First-principles data

Ca8SrSb6(0001) slab (R-3), terminated by 3 Ca over 3 Sb, from the bulk band edges / HSE06 / electron affinity (EA): 1.6 eV
NbY3O7(210) slab (P-1), terminated by 2 O over O, O, 2 O and O, from the bulk band edges / HSE06 / electron affinity (EA): 2.8 eV
zircon-type ScAsO4(110) slab (I41/amd), terminated by 2 O over ScAs, from the bulk band edges / HSE06 / electron affinity (EA): 3.4 eV
BaSr3Ti4O12 (P4/mmm), (101) surface, ending in half a plane of BaO over TiO2, from the bulk band edges / HSE06 / electron affinity (EA): 2.3 eV